DFT results

(0001)-oriented wurtzite AlN between shorted (111)-oriented palladium electrodes, monodomain ferroelectric 8 cation layers thick, fcc Pd constrained to its in-plane lattice, abrupt interfaces
functional: r2SCAN+rVV10
remark: the same calculation in HSE06 missed its lab check
Φn (P pointing away from the interface): 3.61 eV
electron barrier height for polarization directed toward the interface: 3.23 eV
hole barrier Φh at the interface with negative bound polarization charge: 1.31 eV
hole barrier height for polarization directed toward the interface: 1.68 eV

orthorhombic (Pca2_1) Hf0.5Zr0.5O2(001) ferroelectric capacitor with W(110) electrodes at zero bias, 8 cation planes thick, ordered alloy, bcc W strained to fit the film, abrupt single-domain model, polarization counted from cubic fluorite, with 1 O added for each outermost cation at its top interface, polarized toward the top interface
functional: HSE06 band edges on the r2SCAN+rVV10 line-up
remark: this method missed its lab check
Φn (P pointing away from the interface): 1.91 eV
electron barrier height for polarization directed toward the interface: 1.84 eV
hole barrier Φh at the interface with negative bound polarization charge: 3.84 eV
hole barrier height for polarization directed toward the interface: 3.92 eV

wurtzite-phase AlN (0001) layer between two grounded Ti-terminated TiN (111) contacts, 6 cation layers thick, rock-salt TiN strained to match the film, abrupt interfaces, single domain
functional: LDA on r2SCAN+rVV10 geometries
remark: the same calculation in HSE06 missed its lab check; the film is so thin that its interfaces distort its middle; sensitive to spin
Φn (P pointing away from the interface): 1.95 eV
electron barrier height for polarization directed toward the interface: 2.15 eV
hole barrier Φh at the interface with negative bound polarization charge: 2.39 eV
hole barrier height for polarization directed toward the interface: 2.18 eV

orthorhombic (Pca2_1) Hf0.5Zr0.5O2(111) ferroelectric capacitor with Ru(0001) electrodes at zero bias, cation-ordered monodomain film of 6 cation layers, hcp Ru electrodes strained to the film lattice, sharp interfaces, P relative to cubic fluorite
functional: HSE06 band edges on the r2SCAN+rVV10 line-up
remark: this method missed its lab check
Φn (P pointing away from the interface): 2.24 eV
electron barrier height for polarization directed toward the interface: 2.45 eV
hole barrier Φh at the interface with negative bound polarization charge: 3.50 eV
hole barrier height for polarization directed toward the interface: 3.29 eV

a shorted capacitor of polar (Pca21) Hf0.5Zr0.5O2 (001) between Ti-ended TiN(111) electrodes, 8 cation planes thick, ordered alloy, rock-salt TiN strained to fit the film, abrupt single-domain model, polarization counted from cubic fluorite, with 1/6 O added for each outermost cation at its top interface, polarized away from the top interface
functional: spin-polarized r2SCAN+rVV10 on geometries relaxed without spin
remark: the same calculation in HSE06 missed its lab check; the film became distorted at an interface
Φn (P pointing away from the interface): 0.75 eV
electron barrier height for polarization directed toward the interface: 0.53 eV
hole barrier Φh at the interface with negative bound polarization charge: 3.83 eV
hole barrier height for polarization directed toward the interface: 4.06 eV

polar Pca2_1 ZrO2(111) slab between the N faces of two MoN(0001) electrodes shorted together, sharp-interface monodomain model, 6 cation planes, MoN (NiAs prototype) strained to the film's in-plane cell, cubic fluorite reference for P
functional: PBEsol on r2SCAN+rVV10 geometries
remark: the same calculation in HSE06 missed its lab check; an electrode reconstructed; the film became distorted at an interface
Φn (P pointing away from the interface): 2.51 eV
electron barrier height for polarization directed toward the interface: 2.25 eV
hole barrier Φh at the interface with negative bound polarization charge: 1.34 eV
hole barrier height for polarization directed toward the interface: 1.59 eV

orthorhombic (Pca2_1) ZrO2(001) ferroelectric capacitor with Cu(111) electrodes at zero bias, sharp-interface monodomain model, 8 cation planes, fcc Cu strained to the film's in-plane cell, cubic fluorite reference for P
functional: PBEsol with a finer k-mesh on r2SCAN+rVV10 geometries
remark: the same calculation in HSE06 missed its lab check
Φn (P pointing away from the interface): 1.68 eV
electron barrier height for polarization directed toward the interface: 1.97 eV
hole barrier Φh at the interface with negative bound polarization charge: 2.16 eV
hole barrier height for polarization directed toward the interface: 1.87 eV

polar orthorhombic Hf0.5Zr0.5O2(001) thin film (space group Pca2_1) with silicon-terminated CoSi2(001) top and bottom electrodes shorted together, thickness 10 cation planes, ordered alloy, CoSi2 (fluorite structure) strained to the film, abrupt single-domain model, P relative to cubic fluorite
functional: TASK on r2SCAN+rVV10 geometries
remark: the same calculation in HSE06 missed its lab check; the electrode is strained by up to 5.1%
Φn (P pointing away from the interface): 1.89 eV
electron barrier height for polarization directed toward the interface: 1.88 eV
hole barrier Φh at the interface with negative bound polarization charge: 3.42 eV
hole barrier height for polarization directed toward the interface: 3.43 eV